Computed values

When IrRhIn$_{2}$ intermetallic in Fm$\bar{3}$m, #225 is calculated with WC, the calculated VBM–CBM gap is 0.00 eV.
When MgF2 (P42/mnm) is measured, the band gap is 12.2 eV. We ran DD-RSH-CAM on PdF2-type MgF$_{2}$ and found that its calculated lowest direct bandgap is 13.89 eV.
We ran PBEsol on ordered Mg$_{2}$Ge$_{0.5}$Si$_{0.5}$O$_{4}$ in P3m1, #156 and found that its average volume per atom is 10.8 A^3/atom.
We ran PBEsol on the strontium tin phosphide SrSnP in P4/nmm, #129 and found that its average volume per atom is 27.7 A^3/atom.
When the lanthanum copper germanide La$_{4}$Cu$_{3}$Ge in Pmm2, #25 (+0.8% biaxial strain parallel to (001)) is calculated with PBEsol, the cell parameter a is 4.181 Å, the length of lattice vector b is 4.326 Å, the unit-cell edge length c is 10.69 Å, the ρ$_{calc}$ is 7.031 g/cm³, the mean nearest-neighbour distance is 2.798 Å and the min. La–1NN distance is 3.006 Å.
We ran PBEsol on ScInAl2N4 in P-4m2 (+0.8% biaxial strain in the (001) plane) and found that its average volume per atom is 12.6 A^3/atom.
We ran PBEsol+DMFT on Cu3Au-type Ni$_{3}$Pt (+1.5% biaxial (001) strain at constant perpendicular cell length) and found that its calculated VBM–CBM gap is 0.00 eV.
When LuLiSeTe in P3m1, #156 is calculated with DD-PBE0, the calculated lowest direct bandgap is 3.640 eV.
We ran r²SCAN on ordered Ga$_{0.5}$Al$_{0.5}$Sb in R3m, #160 and found that its average volume per atom is 29.2 A^3/atom.
When AlB3P3As in Pm is calculated with PBEsol, the formation enthalpy is -0.15 eV/atom.
When NiPdCu$_{8}$In$_{2}$ intermetallic in Immm, #71 is calculated with LDA (remark: doubtful: it includes the strain energy of another functional's geometry), the formation enthalpy is -0.02 eV/atom.
When MoSiGe in P3$_{2}$12, #153 (+0.75% biaxial strain parallel to (0001)) is calculated with PBEsol, the elastic strain energy is 1.812 meV per atom and the ⟨σ$_{∥}$⟩ (tension positive) is 2.721 GPa.
We ran PBEsol on ordered Rb$_{0.75}$K$_{0.25}$CuO in Imm2, #44 and found that its compression modulus is 27 GPa.
We ran r²SCAN on MgZnSc4O8 in R3m and found that its ρ$_{calc}$ is 3.994 g/cm³, its mean nearest-neighbour distance is 2.033 Å, its cell parameter a is 6.203 Å, its unit-cell edge length c is 14.88 Å and its average distance from the Sc site to its first coordination shell is 2.089 Å.
When AlSi2HS in P3m1 (on the lattice of GaSi2HS) is calculated with TASK, the calculated lowest direct bandgap is 2.782 eV.
We ran PBEsol on HfTi$_{2}$Zn$_{3}$ intermetallic in P4/mmm, #123 (remark: without LO-TO splitting) and found that its highest optical phonon frequency at Γ is 248 cm-1.
We ran r2SCAN+rVV10 on Ti$_{4}$NiAl intermetallic in I422, #97 and found that its average volume per atom is 15.7 A^3/atom.
We ran HISS+SOC on Al$_{5}$N$_{2}$PAs$_{2}$ in Cm, #8 and found that its calculated lowest direct bandgap is 1.732 eV and its orientationally averaged effective hole mass (harmonic average) is 0.431 m0.
When BiLa$_{4}$AsSb$_{2}$ in P2/m, #10 is calculated with r²SCAN (remark: without LO-TO splitting), the highest optical phonon frequency at Γ is 153 cm-1.
When Ga$_{3}$AgAs$_{2}$S$_{2}$ in P$\bar{4}$m2, #115 is calculated with PET-MAD-S 1.6 (machine-learned potential), the elastic stiffness constant C$_{44}$ is 29.70 GPa, the Poisson's ratio (Voigt–Reuss–Hill average) is 0.310, the longitudinal sound velocity v$_{l}$ (polycrystalline) is 4.482 km s⁻¹, the aggregate shear-wave velocity V$_{S}$ is 2.352 km s⁻¹ and the elastic Debye temperature θ$_{D}$ is 278.1 K.
When AlGa$_{3}$AsN$_{3}$ in Pm, #6 is calculated with TM (remark: doubtful: it includes the strain energy of another functional's geometry), the formation enthalpy is -0.35 eV/atom.
When PB3O6 in C2 is calculated with r²SCAN, the average volume per atom is 10.3 A^3/atom.
When Pt4NbV3 in I4/mmm is calculated with HSE06, the near-Fermi-level density of states (DOS, window half-width ≈ 0.2 eV) is 0.489 states/eV per atom.
We ran PBEsol+SOC on GdLaO2 in C2/m and found that its near-Fermi-level density of states (DOS, window half-width ≈ 0.4 eV) is 0.544 states/eV per atom, its maximum site-projected spin moment is 6.649 Bohr magnetons and its maximum magnitude of the site-projected orbital moment is 0.090 Bohr magnetons.
We ran PET-OMat-S+D3(BJ) (machine-learned potential) on Zn$_{2}$CdSeTe$_{2}$ in P3m1, #156 and found that its compression modulus is 47 GPa.
When TiGeO$_{4}$ in Cmmm, #65 is calculated with PBEsol, the average volume per atom is 9.9 A^3/atom.
We ran PBEsol on RhSn$_{2}$ intermetallic in Fm$\bar{3}$m, #225 (-2% biaxial strain parallel to (001)) and found that its lowest optical-branch frequency at the BZ center (negative for an imaginary mode) is 134.7 cm-1.
We ran PBEsol on BaZrO3 in I4/mcm (-1.5% biaxial strain in the (001) plane) and found that its elastic strain energy is 6.302 meV per atom and its ⟨σ$_{∥}$⟩ (tension positive) is -4.686 GPa.
We ran r²SCAN on Al$_{2}$In$_{4}$NAs$_{5}$ in Pm, #6 and found that its ρ$_{calc}$ is 5.186 g/cm³, its mean nearest-neighbour distance is 2.400 Å, its cell parameter a is 7.069 Å, its length of lattice vector b is 4.082 Å, its unit-cell edge length c is 10.01 Å and its conventional unit cell angle β is 90.36 °.
When the indium gallium aluminum antimonide InGa$_{2}$Al$_{3}$Sb$_{6}$ in P3m1, #156 (+1% biaxial strain parallel to (11$\bar{2}$0)) is calculated with r2SCAN50, the calculated VBM–CBM gap is 2.69 eV.
We ran HSE06 on Ta$_{2}$Co$_{3}$Ni intermetallic in R$\bar{3}$m, #166 and found that its near-Fermi-level density of states (DOS, window half-width ≈ 0.4 eV) is 0.604 states/eV per atom, its arithmetic mean of the Voigt and Reuss shear moduli is 122.7 GPa, its isotropic Young's modulus in the Voigt–Reuss–Hill (VRH) scheme is 317.6 GPa, its frequency of the highest optical mode at Γ in the computed cell is 413.4 cm-1, its Poisson's ratio (Voigt–Reuss–Hill average) is 0.294 and its longitudinal sound velocity v$_{l}$ (polycrystalline) is 5.611 km s⁻¹.
When the zirconium niobium molybdenum sulfide ZrNb$_{2}$MoS$_{8}$ in P3m1, #156 is calculated with optPBE-vdW, the magnetic moment per atom is 0.00 μ_B/atom.